Q: What does rev-vdW-DF2 give for the band of the O-C stretch of CH3 bonded to O (one mode per cell) at the reacting site after the step O-HfCl3* + MeOH → O-HfCl2(OMe)* + HCl (earlier: HfCl4 binds at O-H and loses Cl as HCl) on α-cristobalite SiO₂(101) surface with 4.9 single silanol groups per nm² (1.6 nm² cell) (remark: not checked against measurements; the product may have lower forms)?
A: The IR intensity per cell with the field normal to the surface is 40 km/mol.

Q: What does r²SCAN+rVV10 give for the band of the symmetric C-H stretch of CH3 bonded to C (one mode per cell) at the reacting site after the step AlMe2(OiPr) → AlMe(OiPr)* + Me* on bare Ru(0001) (1.0 nm² cell) (remark: not checked against measurements; the product may have lower forms)?
A: The IR intensity per cell with the field normal to the surface is 7.4 km/mol.

Q: What does rev-vdW-DF2 give for the band of the bend of NH bonded to two Si (the highest in wavenumber of 3 such; one mode per cell) at the reacting site after the step N-H* + B2H6 → N-B2H5* + H2 on β-Si₃N₄(0001) with surface densities of 6.0 nm⁻² for NH₂ and 6.0 nm⁻² for NH (1.5 nm² cell) (remark: not checked against measurements; the product may have lower forms)?
A: The IR intensity per cell with the field normal to the surface is 12 km/mol.

Q: What does DFT (PBEsol) give for the band of the bend of SiH bonded to three Si (4 modes per cell) at the reacting site after the step H2O(g) → OH* + H* (at two bonded surface atoms (bare Si and bare Si)) on (110)-oriented silicon with hydrogen surface termination outside the reaction site (1.3 nm² cell) (remark: not checked against measurements; the product may have lower forms; rough, from few k-points)?
A: The infrared band strength per cell, summed over the two in-plane axes is 1100 km/mol.

Q: What does rev-vdW-DF2 give for the band of the bend of OH bonded to Ga (the higher in wavenumber of 2 such; one mode per cell) at the reacting site before the step O-GaMe2* + H2O → O-GaMe(OH)* + CH4 (earlier: GaMe3 binds at O-H and loses Me as CH4) on amorphous InGaZnO4 with 6.9 OH per nm² (1.2 nm² cell) (remark: not checked against measurements; one small patch, and a learned potential made the glass)?
A: The IR intensity per cell with the field normal to the surface is 9.5 km/mol.

Task: estimate the r²SCAN+rVV10 result for the band of the antisymmetric C-H stretch of CH3 bonded to three Mo (the higher in wavenumber of 2 such; one mode per cell) at the reacting site before the step Me* + H* → CH4 (earlier: CH4 dissociates at a bond to H) on clean Mo(110) (1.1 nm² cell) (remark: not checked against measurements).
Answer: IR intensity per cell with the field normal to the surface 0.2 km/mol

Q: What does r²SCAN+rVV10 give for the band of the symmetric C-H stretch of CH3 bonded to Si (3 modes per cell) at the reacting site after the step N-H* + SiMe3(NMe2) → N-SiMe3* + HNMe2 on (10-10) face of AlN whose topmost Al atoms each carry one NH₂ and whose topmost N atoms each carry one H (0.9 nm² cell) (remark: not checked against measurements; the product may have lower forms)?
A: The IR intensity per cell with the field normal to the surface is 3.4 km/mol.

Task: estimate the DFT (PBEsol) result for the band of the symmetric Ti-O stretch of O bonded to three Ti (mixed with the symmetric Ti-O stretch of OH bonded to three Ti; the higher in wavenumber of 2 such; one mode per cell) on TiN(111) with 1 ML O in the next-layer N positions and H on one third of the O (0.9 nm² cell) (remark: not checked against measurements; an idealized termination).
Answer: IR intensity per cell with the field normal to the surface 86 km/mol

Q: What does r²SCAN+rVV10 give for the band of the bend of SiH bonded to three Si (2 modes per cell) at the reacting site after the step PH3(g) → PH2* + H* (at the two atoms of one dimer (bare Si and bare Si)) on clean Si0.75Ge0.25(001)-2×1 (2.4 nm² cell) (remark: not checked against measurements; the product may have lower forms)?
A: The IR intensity per cell with the field normal to the surface is 0.0 km/mol.

Q: What does DFT (PBEsol) give for the band of the O-H stretch of hydrogen-bonded OH bonded to two Hf (the lower in wavenumber of 2 such; one mode per cell) at the reacting site after the step N-H* + HfCl4 → N-HfCl3* + HCl on aminated monoclinic HfO2(001), with 3.8 bridging NH2 and 3.8 bridging OH per nm² (1.1 nm² cell) (remark: not checked against measurements; the product may have lower forms)?
A: The IR intensity per cell with the field normal to the surface is 1.4 km/mol.

Q: What does rev-vdW-DF2 give for the band of the skeletal bend at N bonded to two C and two Ir (mixed with the skeletal bend at Ir bonded to 9 Ir and N; the 3rd highest in wavenumber of 3 such; one mode per cell) at the reacting site after the step Ti(NMe2)4 → Ti(NMe2)3* + NMe2* on clean Ir(111) (1.0 nm² cell) (remark: not checked against measurements; the product may have lower forms)?
A: The IR intensity per cell with the field normal to the surface is 0.0 km/mol.

Q: What does rev-vdW-DF2 give for the band of the Hf-O stretch of O bonded to two Al and Hf (mixed with the Al-O stretch of O bonded to two Al and Hf; one mode per cell) at the reacting site before the step O-HfCl3* + H2O → O-HfCl2(OH)* + HCl (earlier: HfCl4 binds at O-H and loses Cl as HCl) on hydroxylated α-Al₂O₃(0001) (15.3 bridging OH/nm²) (1.4 nm² cell) (remark: not checked against measurements)?
A: The IR intensity per cell with the field normal to the surface is 120 km/mol.